DFT results

According to r2SCAN+rVV10, BeF₂ (101̄0) (P3₁21) covered by ScNi₂ (110) (Fd3̄m) (remark: this method failed a lab check: work of separation) has a separation work of 0.61 J/m2.
At the r2SCAN+rVV10 level, BaH₂ (100) (Pnma) covered by CuS (0001) (P6₃/mmc) (remark: this method failed a lab check: work of separation) shows a separation work of 0.93 J/m2.